The recoil ejection of SiH2 from the surface of bare p(2×2) buckled-dimer (100) surface of silicon modified by adding 8.5 hydrogen atoms per square nanometer (kick along the outward normal to the group SiH2 as a whole, which has 2 Si-Si bonds to the surface and whose Si lies 1.28 Å below the highest atom, 1.18 nm² cell at 0 K) was studied in RPBE on r2SCAN geometries (remark: the same calculation in r2SCAN missed its lab check on differences between elements' cohesive energies), where its frozen-geometry removal energy E<sub>rem</sub> of neutral SiH<sub>2</sub> equals 4.37 eV.
Within r2SCAN+rVV10 on r2SCAN geometries, the recoil ejection of H2O from the surface of reconstructed a-InGaZnO<sub>4</sub> surface with OH, further modified with 5.2 HCl per nm² (kick along the outward normal to the group H2O as a whole, which has no covalent bonds to the surface and whose O lies 1.08 Å below the highest atom, 1.16 nm² cell at 0 K) (remark: not checked against measurements; a learned potential made the glass) is found to have a frozen-geometry removal energy E<sub>rem</sub> of neutral H<sub>2</sub>O of 1.31 eV.
The recoil ejection of Al from the surface of (110)-oriented aluminum with 4.4 × 10¹⁴ chlorine atoms/cm² added to its bare surface (kick along the outward normal to the Al atom, which has 7 Al-Al and 2 Al-Cl bonds to the surface and lies 2.12 Å below the highest atom, 0.90 nm² cell at 0 K) was studied in PBEsol on r2SCAN geometries (remark: the same calculation in r2SCAN missed its lab check on differences between elements' cohesive energies), where its ΔE for removal of neutral Al to infinity (all atoms frozen) equals 4.46 eV.
Within RPBE on r2SCAN geometries, the recoil ejection of SiF from the surface of amorphous SiO<sub>2</sub> bearing F, in a rearranged configuration (kick along the outward normal to the group SiF as a whole, which has 3 Si-O bonds to the surface and whose Si lies 1.22 Å below the highest atom, 1.45 nm² cell at 0 K) (remark: not checked against measurements; a learned potential made the glass) is found to have a frozen-geometry removal energy E<sub>rem</sub> of neutral SiF of 14.89 eV.
The recoil ejection of Mo from the surface of (100)-oriented molybdenum with 2.5 × 10¹⁴ nitrogen atoms/cm² added to its bare surface (kick along the outward normal to the Mo atom, which has 9 Mo-Mo and 2 Mo-N bonds to the surface and lies 0.47 Å below the highest atom, 0.79 nm² cell at 0 K) was studied in r2SCAN+rVV10 on r2SCAN geometries (remark: the same calculation in r2SCAN missed its lab check on differences between elements' cohesive energies; r2SCAN probably overstates the slab's magnetism), where its ΔE for removal of neutral Mo to infinity (all atoms frozen) equals 7.23 eV.
The recoil ejection of HfF3 from the surface of reconstructed clean monoclinic HfO<sub>2</sub>(001) in which each replaced O then gave way to 2 F, at 2.8 per nm² (kick along the outward normal to the group HfF3 as a whole with ligands that it shared with its neighbours, which has 4 Hf-O and 3 F-Hf bonds to the surface and whose Hf lies 1.60 Å below the highest atom, 1.06 nm² cell at 0 K) was studied in RPBE on r2SCAN geometries (remark: not checked against measurements), where its frozen-geometry removal energy E<sub>rem</sub> of neutral HfF<sub>3</sub> equals 13.06 eV.
The recoil ejection of CuCl from the surface of initially bare Cu(111), then modified (added Cl: 6.1 per nm²) (kick along the outward normal to the group CuCl as a whole with ligands that it shared with its neighbours, which has 9 Cu-Cu and 2 Cl-Cu bonds to the surface and whose Cu lies 1.86 Å below the highest atom, 0.66 nm² cell at 0 K) was studied in r2SCAN+rVV10 on r2SCAN geometries (remark: the same calculation in r2SCAN missed its lab check on differences between elements' cohesive energies), where its frozen-geometry removal energy E<sub>rem</sub> of neutral CuCl equals 5.20 eV.
The recoil ejection of F from the surface of Si<sub>0.5</sub>Ge<sub>0.5</sub>(100)-(2×1):H, one H per dimer atom, with an F areal density of 6.5 nm⁻² replacing H (kick along the outward normal to the F atom, which has 1 F-Si bond to the surface and is outermost, 1.22 nm² cell at 0 K) was studied in r2SCAN meta-GGA (remark: not checked against measurements), where its ΔE for removal of neutral F to infinity (all atoms frozen) equals 6.68 eV.